Calculated properties

The Al_Ge defect in tetragonal Ni2GeO4 (#141) (1 in 4) was studied in HSE06, where its theoretical widest gap near the Fermi level equals 3.114 eV, its theoretical gap between filled and empty levels equals 0.000 eV, its net spin moment of the cell equals 15 μB and its largest spin moment on one atom equals 1.701 μB.
Within MS2, a trigonal CdMgSSe(11-20) slab (#156) (12.5 Å film) is found to have an ionization potential of 6.04 eV.
The neutral v_Zr defect in reidite (ZrSiO4) (#88) (24-atom cell) was studied in PBEsol, where its net spin moment of the cell equals 4 μB and its largest spin moment on one atom equals 0.475 μB.
orthorhombic In3P2Sb (#44) was studied in PBE+D4, where its formation energy equals -0.13 eV per atom.
a fcc Pt(110) slab (4.2 Å film) was studied in PBEsol, where its mean distance to the nearest neighbour equals 2.636 Å, its distance between the film's outermost nuclei equals 2.591 Å and its shortest distance between two atoms equals 2.591 Å.
Within PBEsol, a film, in (100) orientation, of Zn2MgTe3 (about 11 Å thick ({110} on the underlying cubic axes), with Se for the outermost Te) is found to have an electron affinity of 3.89 eV.
cotunnite-type CaF2 was studied in PBE (remark: doubtful: it includes the strain energy of another functional's geometry), where its formation energy equals -3.87 eV per atom. As measured, CaF2 (fluorite, Fm-3m) has a formation enthalpy of -1219.6 kJ/mol, or -4.2134 eV/atom (298 K).
orthorhombic ZnCd3Te2S2 (#35) was studied in PBEsol, where its bulk modulus equals 53 GPa.
The Al_Zn defect (site 2 of 2) in rhombohedral Zn2CdMgS4 (#160) (1 in 8) was studied in PBE, where its lattice constant a equals 3.987 Å, its lattice constant c equals 39.30 Å, its mean distance from the doped site to its 4 nearest neighbours equals 2.337 Å and its change in volume per atom equals 1.281 %.
an orthorhombic TiHf2CN2(010) slab (#44) (6.8 Å film) was studied in PBE+rVV10L, where its density of states within about 0.2 eV of the Fermi level equals 0.306 states/eV per atom.
The Sb_Si defect in trigonal ordered Sn0.375Si0.125Ge0.5 (#156) (1 in 4) was studied in HSEsol (remark: doubtful), where its net spin moment of the cell equals 0.001 μB and its largest spin moment on one atom equals 0.000 μB.
Within r2SCAN, the Se_As defect (site 5 of 6) in orthorhombic ordered In0.875Ga0.125As (#25) (1 in 16) is found to have a theoretical gap between filled and empty levels of 0.000 eV.